First-principles data

Crystal & Space group & Case & Theory & Remark & Result \\
\hline
ordered GaP$_{0.8}$Sb$_{0.2}$ & Imm2, orthorhombic & - & PBE & without LO-TO splitting & highest phonon wavenumber at q = 0 (without LO–TO splitting) 361 cm-1 \\
ordered Ga$_{0.4}$Al$_{0.6}$As$_{0.8}$Sb$_{0.2}$ & Cm, monoclinic & neutral $\mathrm{V_{As}}$ defect (site 1 of 4), 30-atom cell, from the pure elements & PBE & doubtful & formation energy E$_f$ 3.0 eV \\
Hg$_2$ZnS$_2$Se (11$\bar{2}$0) & P3m1, trigonal & 6.2 Å film & r²SCAN+D3(BJ)-ATM & doubtful: it includes the strain energy of another functional's geometry & specific surface energy 0.4 J m⁻² \\
Mg$_3$SnGe$_2$Si$_2$N$_8$ & P1, triclinic & - & SevenNet-0 (machine-learned potential) & - & elastic Debye temperature θ$_D$ 560.8 K \\